Computed values

Crystal  Symmetry  Case  Functional  Remark  Result
4H-silicon carbide  P6_3mc, no. 186  point defect Be_C, 4H polytype, charge +1, spin 3/2, on the quasi-cubic site of C, about C3v symmetry, nucleus: Si with 3 C at 1.85 Å and 1 Be at 2.11 Å, 2.11 Å from the atom with the most spin  HSE06  this charge is never the stable one  spin-up minus spin-down electron count in the atom's Voronoi cell 0.231 electrons; s-projected spin magnetization within the atom's PAW sphere 0.010 electrons; local p-channel spin population (PAW-sphere projection) 0.109 electrons; atomic d spin population ρd (PAW sphere) 0.026 electrons
monoclinic HfO2  P21/c  C on O's site next to S on O's site, charge -1, spin 1/2, on the O site with 4 Hf at a mean 2.20 Å and the O site with 3 Hf at a mean 2.08 Å, about C1 symmetry, nucleus: Hf with 6 O at 2.10 to 2.23 Å, 1 C at 2.20 Å and 1 S at 3.02 Å, 2.2 Å from the atom with the most spin  DD-PBE0 on HSE06 geometries  this charge is never the stable one  spin-up minus spin-down electron count in the atom's Voronoi cell 0.002 electrons
diamond cubic silicon  -  Mn_i-Ga_Si associate, charge 0, spin 2, about Cs symmetry, nucleus: Si with 3 Si at 2.34 to 2.39 Å, 1 Ga at 2.45 Å and 1 Mn at 2.77 Å, 2.77 Å from the atom with the most spin  DD-PBE0 on HSE06 geometries  -  spin-up minus spin-down electron count in the atom's Voronoi cell 0.024 electrons
monoclinic ZrO2  P21/c  Ni on Zr's site, charge +1, spin 1/2, about C1 symmetry, nucleus: Zr with 7 O at 2.04 to 2.26 Å, 4.23 Å from the atom with the most spin  HSE06  a lower, rearranged state exists  spin-up minus spin-down electron count in the atom's Voronoi cell 0.000 electrons
wurtzite aluminum nitride  P6_3mc, no. 186  Ti_Al-Be_Al associate, charge +1, spin 1/2, about Cs symmetry, nucleus: Ti with 4 N at 1.91 Å, part of the defect, 5.0 Å from the atom with the most spin  DD-PBE0 on HSE06 geometries  -  spin-up minus spin-down electron count in the atom's Voronoi cell 0.004 electrons
C  Fd-3m  Al on C's site next to B on C's site, charge -1, spin 1/2, about C3v symmetry, nucleus: C with 4 C at 1.52 to 1.54 Å, 3.68 Å from the atom with the most spin, mean of 3 alike  r2SCAN on HSE06 geometries  -  spin-up minus spin-down electron count in the atom's Voronoi cell 0.014 electrons
theta-aluminum oxide  -  N_O-F_O associate, charge +1, spin 1/2, on the O site with 3 Al at a mean 1.83 Å and the O site with 3 Al at a mean 1.79 Å, about C1 symmetry, nucleus: Al with 4 O at 1.86 to 1.99 Å and 1 N at 1.88 Å, 1.88 Å from the atom with the most spin  PBEsol on HSE06 geometries  -  spin-up minus spin-down electron count in the atom's Voronoi cell 0.001 electrons
hexagonal lanthana  -  O_i-Hf_La associate, charge +2, spin 1/2, about C1 symmetry, nucleus: Hf with 6 O at 2.05 to 2.27 Å, part of the defect, 3.2 Å from the atom with the most spin  PBEsol on HSE06 geometries  -  spin-up minus spin-down electron count in the atom's Voronoi cell -0.008 electrons
HZO  Pc, no. 7  V_O-Si_Hf associate, polar orthorhombic phase, Hf and Zr in alternate (001) planes, charge +1, spin 1/2, on the O site with 2 Hf and 2 Zr at a mean 2.19 Å, about C1 symmetry, nucleus: Zr with 6 O at 2.04 to 2.26 Å, 3.49 Å from the atom with the most spin  HSE06  this charge is never the stable one  spin-up minus spin-down electron count in the atom's Voronoi cell 0.233 electrons; s-projected spin magnetization within the atom's PAW sphere 0.018 electrons; local p-channel spin population (PAW-sphere projection) 0.007 electrons; atomic d spin population ρd (PAW sphere) 0.091 electrons; f component of the site's PAW-sphere spin magnetisation 0.001 electrons
rutile titanium dioxide  -  point defect Pt_Ti, charge +1, spin 1/2, about C1 symmetry, nucleus: Ti with 6 O at 1.82 to 2.12 Å, 2.12 Å from the atom with the most spin  DD-PBE0 on HSE06 geometries  -  spin-up minus spin-down electron count in the atom's Voronoi cell -0.010 electrons